{"formula": "the gas-phase dissociative ionization e⁻ + PHF2 → PHF⁺ + F + 2 e⁻", "xc": "ωB97M-V//ωB97X-D3(BJ)", "remark": "not checked against measurements", "minimum energy thermochemically required for the reaction at 0 K [eV]": 14.47}
{"formula": "gas-phase dissociative electron attachment e⁻ + In(CH2Ph)Cl2 → In(CH2Ph)Cl⁻ + Cl", "xc": "ωB97M-V//ωB97X-D3(BJ)", "remark": "not checked against measurements", "minimum energy thermochemically required for the reaction at 0 K [eV]": 1.41}
{"formula": "gas-phase ion-pair formation e⁻ + SnMe3 → SnMe2⁺ + CH3⁻ + e⁻", "xc": "PBE0-D3(BJ)//ωB97X-D3(BJ)", "remark": "not checked against measurements", "minimum energy thermochemically required for the reaction at 0 K [eV]": 9.33}
{"formula": "gas-phase dissociative ionization e⁻ + GaEtCl → GaCl + C2H5⁺ + 2 e⁻", "xc": "PBE0-D3(BJ)//ωB97X-D3(BJ)", "remark": "not checked against measurements", "minimum energy thermochemically required for the reaction at 0 K [eV]": 8.88}
{"formula": "gas-phase dissociative ionization e⁻ + Et2S2 → CH3CH2SSCH2⁺ (rearranged) + CH3 + 2 e⁻", "case": "parent molecule: diethyl disulfide", "xc": "PBE0-D3(BJ)//ωB97X-D3(BJ)", "remark": "not checked against measurements", "minimum energy thermochemically required for the reaction at 0 K [eV]": 10.16}
{"formula": "dissociative electron attachment to gas-phase TeO(OH) producing TeO⁻ and OH", "xc": "PBE0-D3(BJ)//ωB97X-D3(BJ)", "remark": "not checked against measurements", "minimum energy thermochemically required for the reaction at 0 K [eV]": 0.98}
{"formula": "gas-phase ion-pair formation e⁻ + MoCp2Cl2 → MoCp2Cl⁺ + Cl⁻ + e⁻", "xc": "B2GP-PLYP-D3(BJ)//ωB97X-D3(BJ)", "remark": "not checked against measurements; a ground state's spin is unsure", "minimum energy thermochemically required for the reaction at 0 K [eV]": 5.64}
{"formula": "the gas-phase ion-pair formation e⁻ + RuH(CO)3 → Ru(CO)3⁺ + H⁻ + e⁻", "xc": "PBE0-D3(BJ)//ωB97X-D3(BJ)", "remark": "not checked against measurements", "minimum energy thermochemically required for the reaction at 0 K [eV]": 9.47}
{"formula": "the gas-phase dissociative ionization e⁻ + HfMe(NMe2)2 → HfMe(NMe2)⁺ + NMe2 + 2 e⁻", "xc": "ωB97M-V//ωB97X-D3(BJ)", "remark": "not checked against measurements", "minimum energy thermochemically required for the reaction at 0 K [eV]": 9.97}
{"formula": "the gas-phase dissociative electron attachment e⁻ + C5F12 → n-C4F9⁻ + CF3", "case": "parent molecule: perfluoropentane", "xc": "PBE0-D3(BJ)//ωB97X-D3(BJ)", "remark": "not checked against measurements", "minimum energy thermochemically required for the reaction at 0 K [eV]": 1.75}
{"formula": "gas-phase dissociative ionization e⁻ + InMe(SiH3) → InMe⁺ + SiH3 + 2 e⁻", "xc": "ωB97M-V//ωB97X-D3(BJ)", "remark": "not checked against measurements", "minimum energy thermochemically required for the reaction at 0 K [eV]": 8.54}
{"formula": "dissociative electron attachment to gas-phase TaHF2 yielding TaHF⁻ + F", "xc": "B2GP-PLYP-D3(BJ)//ωB97X-D3(BJ)", "remark": "not checked against measurements; a ground state's spin is unsure; spin-contaminated", "minimum energy thermochemically required for the reaction at 0 K [eV]": 5.90}
{"formula": "e + BF(OH) → F + B(OH)+ + 2e (dissociative ionization, gas phase)", "xc": "B2GP-PLYP-D3(BJ)//ωB97X-D3(BJ)", "remark": "not checked against measurements", "minimum energy thermochemically required for the reaction at 0 K [eV]": 14.66}
{"formula": "dissociation of an isolated RuOCl4 molecule into RuCl4 and O⁻ upon capture of a free electron", "xc": "PBE0-D3(BJ)//ωB97X-D3(BJ)", "remark": "not checked against measurements; a ground state's spin is unsure", "minimum energy thermochemically required for the reaction at 0 K [eV]": 1.71}
{"formula": "gas-phase dissociative electron attachment e⁻ + GeMe3(Me-amd) → GeMe3⁻ + Me-amd", "case": "Me-amd: N,N'-dimethylacetamidinato", "xc": "PBE0-D3(BJ)//ωB97X-D3(BJ)", "remark": "not checked against measurements", "minimum energy thermochemically required for the reaction at 0 K [eV]": 2.14}
{"formula": "dissociative electron attachment to gas-phase Sn(SiH3)4 producing Sn(SiH3)3⁻ and SiH3", "xc": "PBE0-D3(BJ)//ωB97X-D3(BJ)", "remark": "not checked against measurements", "minimum energy thermochemically required for the reaction at 0 K [eV]": 0.13}